Simulation summary

Formula & Symmetry & Case & Functional & Remark & Formation energy [eV] \\
\hline
NbW2SnS8 & P3m1 & neutral W vacancy (site 2 of 2), 36-atom cell, from the pure elements & optB88-vdW & doubtful: it includes the strain energy of another functional's geometry & 5.01 \\
GaMg$_{2}$Pt$_{9}$ & P4/mmm & neutral missing Pt atom (V$_\text{Pt}$) (site 2 of 4), 24-atom host supercell, chemical potentials taken from the elemental phases & OFR2 & doubtful: it includes the strain energy of another functional's geometry & 1.52 \\
AgPd$_{2}$Sc & P4/mmm & neutral Pd on the Ag site (Pd$_\text{Ag}$), 32-atom host supercell, chemical potentials taken from the elemental phases & r2SCAN+D3(BJ) & - & -1.34 \\
CrIn2Se4 & Imma & neutral In-on-Cr antisite, 28-atom cell, from the pure elements & r²SCAN & - & 0.68 \\
Yb5Au3 & I4/mcm & neutral Au interstitial, 32-atom cell, Yb-rich & r²SCAN & doubtful & 1.74 \\
Ba$_{4}$Ca$_{5}$ & I4/mmm & neutral Ca self-interstitial (Ca$_\text{i}$), 27-atom simulation cell, Ca-rich chemical potentials & HSE06 & doubtful: it includes the strain energy of another functional's geometry & 1.49 \\
Y2CuAl7 & P4mm & neutral Al vacancy (site 2 of 5), 30-atom cell, from the pure elements & PBEsol & - & 0.27 \\
Au$_{6}$CaZn$_{6}$ & P6/mmm & neutral Au on the Zn site (Au$_\text{Zn}$), 39-atom host supercell, chemical potentials taken from the elemental phases & SG4 & doubtful: it includes the strain energy of another functional's geometry & 0.22 \\
Ge$_{9}$Sn$_{5}$ & Cm & neutral Ge on the Sn site (Ge$_\text{Sn}$) (site 5 of 5), 42-atom simulation cell, Ge-rich chemical potentials & PBEsol & - & 0.09 \\
S$_{7}$SeSn$_{3}$Zr & P1 & neutral missing S atom (V$_\text{S}$) (site 6 of 7), 24-atom host supercell, chemical potentials taken from the elemental phases & r2SCAN+D3(BJ) & doubtful: it includes the strain energy of another functional's geometry & 1.90 \\
Ag$_{2}$AlCuSc$_{4}$ & R$\bar{3}$m & neutral Ag on the Sc site (Ag$_\text{Sc}$) (8-fold site), 32-atom host supercell, chemical potentials taken from the elemental phases & PBEsol & - & 0.79 \\
In$_{2}$Ir & Fm$\bar{3}$m & neutral In self-interstitial (In$_\text{i}$), 24-atom simulation cell, Ir-rich chemical potentials & optB88-vdW & doubtful: it includes the strain energy of another functional's geometry & 1.83 \\
InAl6P4As3 & R3m & neutral P vacancy (site 1 of 4), 42-atom cell, from the pure elements & PBEsol & doubtful: it relaxed to a cell whose proportions differ from the given one's by over 8% & 4.05 \\
GeSi$_{5}$Sn$_{6}$ & Pm & neutral F in an interstitial position (F$_\text{i}$), 24-atom host supercell, chemical potentials taken from the elemental phases & HSE06 & doubtful: it includes the strain energy of another functional's geometry & -1.82 \\
YSc2GaN4 & R3m & neutral Y-on-Ga antisite (site 2 of 2), 48-atom cell, from the pure elements & vdW-DF & doubtful: it includes the strain energy of another functional's geometry & -2.66 \\
BaFO$_{2}$ & R3m & neutral F self-interstitial (F$_\text{i}$), 32-atom host supercell, chemical potentials taken from the elemental phases & HSE06 & doubtful: it includes the strain energy of another functional's geometry & -3.08 \\
Ge$_{6}$Lu$_{4}$Rh$_{7}$ & Im$\bar{3}$m & neutral missing Rh atom (V$_\text{Rh}$) (6-fold site), 34-atom host supercell, chemical potentials taken from the elemental phases & HSE06 & doubtful: it includes the strain energy of another functional's geometry & 4.20 \\
Si2Te & - & neutral Si vacancy (next to 4 Si) in a sheet, 24-atom cell, Si-rich & PET-OMAD-S (machine-learned potential) & - & 2.11 \\
HfK$_{2}$O$_{6}$Ta & Fm$\bar{3}$m & neutral N in an interstitial position (N$_\text{i}$), 40-atom host supercell, chemical potentials taken from the elemental phases & r2SCAN+D3(BJ)-ATM & - & 0.86 \\
O$_{4}$TaV & P2/c & neutral vanadium on the Ta site, 24-atom host supercell, chemical potentials taken from the elemental phases & r²SCAN & - & 2.16 \\
Al$_{4}$Cu$_{4}$Ta$_{3}$W & Cm & neutral missing Ta atom (V$_\text{Ta}$) (next to 5 Al, 7 Cu, 3 Ta and 1 W), 36-atom host supercell, chemical potentials taken from the elemental phases & r²SCAN & - & 3.75 \\
Cu$_{10}$ScZr & Pmmm & neutral B in an interstitial position (B$_\text{i}$), 24-atom host supercell, chemical potentials taken from the elemental phases & PBEsol & - & 0.38 \\
SrRuGe3 & P63/mmc & neutral Ge interstitial, 30-atom cell, from the pure elements & PET-OMAD-S (machine-learned potential) & - & 2.78 \\
IrMg$_{3}$Zn$_{8}$ & P3m1 & neutral Zn on the Mg site (Zn$_\text{Mg}$) (next to 3 Ir, 1 Mg and 12 Zn), 36-atom host supercell, chemical potentials taken from the elemental phases & optPBE-vdW & doubtful: it includes the strain energy of another functional's geometry & 0.83 \\